Simulation summary

Ag on the Hf site (Ag_Hf) in m-HfO2 (charge -2, spin 1/2, about C1 symmetry, nucleus: O with 3 Hf at 2.13 to 2.19 Å and 1 Ag at 2.23 Å, 2.23 Å from the atom with the most spin) was studied in HSE06, where its isotropic part of the ¹⁷O hyperfine tensor equals -48.7 MHz, its anisotropic part b of the ¹⁷O hyperfine interaction (A∥ = a_iso + 2b) equals -19.2 MHz, its ¹⁷O quadrupole coupling constant equals -1.49 MHz, its asymmetry parameter η equals 0.43, its Voronoi atomic spin population ρ equals 0.111 electrons and its atomic s spin population ρs (PAW sphere) equals 0.006 electrons.
Within r2SCAN-D4/SMD//B3LYP-D4, the aqueous oxidation of the Si-Ge bond of Si(OH)2-Ge on an edge of a ten-atom cage cut from silicon and capped with H, as on a (100) face, with Si elsewhere (a cluster model of SiGe) by HO2⁻ (3 extra explicit H2O, [etchant] = 1 M, multistep oxidation pathway) (remark: this method missed its lab check; the change with temperature is unreliable; ωB97M-V's barriers for Ge and SiGe are far above those from measured etch rates) is found to have a log10 of the Eyring rate constant per bond (s⁻¹) at 80 °C and 1 M etchant of 6.5.
Within r2SCAN, an O atom (bonded to 2 Ga and 1 Zn; 2.91 Å from the defect) at an O vacancy holding two H (charge 0; as two H on metals; the missing O was bonded to 3 Ga; nearest metals Ga at 2.1 Å, Ga at 2.3 Å, Ga at 2.9 Å, Zn at 3.0 Å and Ga at 3.2 Å) in amorphous In-Ga-Zn oxide (In:Ga:Zn = 1:4:1) (remark: such values missed their lab check; a learned potential made the glass; includes a lasting rearrangement of the glass) is found to have a ¹⁷O quadrupolar coupling constant C_Q of 4.66 MHz and an electric field gradient asymmetry parameter of 0.69.
Within binary-encounter-Bethe (BEB) theory on G0W0 levels//ωB97X-D3(BJ), gaseous BMe(OH)2 (name: dihydroxy(methyl)borane) (remark: not checked against measurements) is found to have a ⟨σ_ion v⟩ for Maxwellian electrons at kT_e = 2 eV of 7.5e-17 m³/s, a ⟨σ_ion v⟩ for Maxwellian electrons at kT_e = 3 eV of 9e-16 m³/s, a ⟨σ_ion v⟩ for Maxwellian electrons at kT_e = 5 eV of 7.8e-15 m³/s and a ⟨σ_ion v⟩ for Maxwellian electrons at kT_e = 10 eV of 4.9e-14 m³/s.
Within ωB97M-V//ωB97X-D3(BJ), the gas-phase oxidative addition Rh(C2H4)(acac) + CH3OH → RhH(C2H4)(CH3O)(acac), acac = pentane-2,4-dionate (acac: acetylacetonate) is found to have an Eckart tunnelling correction κ for the highest-energy TS at 100 °C of 1.9, an Eckart tunnelling correction κ for the highest-energy TS at 200 °C of 1.5, an Eckart tunnelling correction κ for the highest-energy TS at 300 °C of 1.3 and an Eckart tunnelling correction κ for the highest-energy TS at 400 °C of 1.2.
The complex formed by Si on the Ga site and Mn on the Ga site (Si_Ga–Mn_Ga) in GaN (gallium nitride) (q = 0, S = 5/2, approximate Cs symmetry) was studied in PBEsol on HSE06 geometries, where its total spin-up minus spin-down population of the Ga atoms equals 0.16 electrons, its total spin-up minus spin-down population of the Mn atoms equals 4.36 electrons, its total spin-up minus spin-down population of the N atoms equals 0.47 electrons and its total spin-up minus spin-down population of the Si atoms equals 0.01 electrons.
The recoil ejection of Ti from the surface of initially clean TiN(100) with 22.4 O atoms added per nm² (outward normal impulse on the titanium atom, bound to the surface via 5 oxygen neighbors and recessed 2.15 Å from the highest atom, recoil energy 14.77 eV, one trajectory in a 0.71 nm² cell at 0 K) was studied in r2SCAN molecular dynamics, where its force pulling the Ti atom back toward the surface at 68 fs equals 1.65 eV/Å, its force pulling the Ti atom back toward the surface at 87.58 fs equals 0.96 eV/Å, its force pulling the Ti atom back toward the surface at 108.37 fs equals 0.43 eV/Å and its force pulling the Ti atom back toward the surface at 130.83 fs equals 0.20 eV/Å.
Within r2SCAN, an O atom (bonded to 3 In; to 4 In without the defect; 2.04 Å from the defect) at interstitial H (charge -1; as a hydroxyl; nearest metals In at 2.5 Å, In at 2.6 Å, In at 2.6 Å, In at 2.7 Å and In at 3.0 Å) in amorphous In2O3 (remark: such values missed their lab check; a learned potential made the glass; it may ionize in a larger cell; metals trap two of the electrons, and in HSE06 such forms are almost never as stable as charge +1; includes a lasting rearrangement of the glass; the sign means little, as η is near 1) is found to have a ¹⁷O quadrupolar coupling constant C_Q of 4.16 MHz and an electric field gradient asymmetry parameter of 0.97.